{"compound": "HfZrAu2Ga2", "space_group": "P-6m2", "method": "r2SCAN", "ρλ figure of merit along the worst transport axis [×10⁻¹⁶ Ω m²]": 38.7}
{"compound": "Ni5Pt3", "space_group": "P4/mmm", "method": "r2SCAN", "ρλ figure of merit along the worst transport axis [×10⁻¹⁶ Ω m²]": 8.84, "current spin polarization [%]": 31}
{"compound": "TiMoB2", "space_group": "Amm2", "method": "r2SCAN", "ρλ figure of merit along the worst transport axis [×10⁻¹⁶ Ω m²]": 31.3}
{"compound": "HfNiIr", "space_group": "Cmcm", "method": "r2SCAN", "ρλ figure of merit along the worst transport axis [×10⁻¹⁶ Ω m²]": 12.7}
{"compound": "Zr3Ga", "space_group": "I4/mmm", "method": "r2SCAN", "ρλ figure of merit along the worst transport axis [×10⁻¹⁶ Ω m²]": 25.1}
{"compound": "Ni2PtAu", "space_group": "P4/nmm", "method": "r2SCAN", "ρλ figure of merit along the worst transport axis [×10⁻¹⁶ Ω m²]": 13.0, "current spin polarization [%]": 60}
{"compound": "Cu6Au3Ge", "space_group": "P2_1/m", "method": "r2SCAN", "ρλ figure of merit along the worst transport axis [×10⁻¹⁶ Ω m²]": 17.9}
{"compound": "Co2FeSi", "space_group": "P4/mmm", "method": "r2SCAN", "ρλ figure of merit along the worst transport axis [×10⁻¹⁶ Ω m²]": 14.6, "current spin polarization [%]": 86}
{"compound": "CaPt2InGe", "space_group": "P4/nmm", "method": "r2SCAN", "ρλ figure of merit along the worst transport axis [×10⁻¹⁶ Ω m²]": 20.1}
{"compound": "ScCoRu2C", "space_group": "P4/mmm", "method": "r2SCAN", "ρλ figure of merit along the worst transport axis [×10⁻¹⁶ Ω m²]": 21.4}
{"compound": "LaPd2Al8", "space_group": "C2/m", "method": "r2SCAN", "ρλ figure of merit along the worst transport axis [×10⁻¹⁶ Ω m²]": 28.3}
{"compound": "SrAu2Zn", "space_group": "R-3m", "method": "r2SCAN", "ρλ figure of merit along the worst transport axis [×10⁻¹⁶ Ω m²]": 31.3}